Calculated properties

1. MgHg4Se5 (R3m): PBEsol formation energy from the elements -0.40 eV atom⁻¹
2. SrPtAl2 (R-3m): PBEsol formation energy from the elements -0.71 eV atom⁻¹
3. BaSrAl4 (Imm2): LDA (remark: doubtful: it includes the strain energy of another functional's geometry) formation energy from the elements -0.29 eV atom⁻¹
4. orthorhombic silver metagermanate (Ag2GeO3) (P212121, #19): r2SCAN+D3(BJ) formation energy from the elements -0.98 eV atom⁻¹
5. ZnGe4O9 (C2): HSE06 formation energy from the elements -1.56 eV atom⁻¹
6. orthorhombic Lu2S2Te (Immm, #71): r2SCAN formation energy from the elements -2.09 eV atom⁻¹
7. SrPbF4 (R-3m): PBEsol+D3 formation energy from the elements -3.36 eV atom⁻¹
8. tetragonal ZrTiSi (I4/mmm, #139): mBEEF formation energy from the elements -0.75 eV atom⁻¹
9. trigonal Li3HF2 (P-3m1, #164): rev-vdW-DF2 formation energy from the elements -2.18 eV atom⁻¹
10. trigonal Mg3CdO4 (P3m1, #156): WC formation energy from the elements -2.26 eV atom⁻¹
11. cubic dicalcium stannide: HSE06 formation energy from the elements -0.69 eV atom⁻¹
12. monoclinic Bi4SOSe2Cl4 (Cm, #8): LAK (remark: doubtful: it includes the strain energy of another functional's geometry) formation energy from the elements -0.87 eV atom⁻¹
13. trigonal SrCu2F6 (P-31m, #162): r2SCAN formation energy from the elements -2.54 eV atom⁻¹
14. rhombohedral KIrSe2 (R-3m, #166): PBEsol formation energy from the elements -0.63 eV atom⁻¹
15. CaV2Ga4 (I4/mmm): PET-OMAD-S (machine-learned potential) formation energy from the elements -0.36 eV atom⁻¹
16. Sc3Pd2Ru (P4/mmm): LDA (remark: doubtful: it includes the strain energy of another functional's geometry) formation energy from the elements -0.83 eV atom⁻¹
17. tetragonal Cd2SnSiP4 (I-4, #82): r2SCAN formation energy from the elements -0.23 eV atom⁻¹
18. tetragonal Cd2SSe (I-42d, #122): PBEsol formation energy from the elements -0.60 eV atom⁻¹
19. monoclinic Ag4S5O (C2, #5): HSE06 (remark: doubtful: it includes the strain energy of another functional's geometry) formation energy from the elements 0.37 eV atom⁻¹
20. BaTlS6I (P-6m2): HSE06 formation energy from the elements -0.48 eV atom⁻¹
21. monoclinic Ca2Ga3Al (Cm, #8): MACE-MPA-0 (machine-learned potential) formation energy from the elements -0.49 eV atom⁻¹
22. orthorhombic Ba4AsBr4Cl (Immm, #71): PBEsol formation energy from the elements -2.11 eV atom⁻¹
23. orthorhombic La3ZnCd (Cmcm, #63): WC formation energy from the elements -0.18 eV atom⁻¹
24. orthorhombic Pt2CuIn (Cmmm, #65): PBEsol formation energy from the elements -0.30 eV atom⁻¹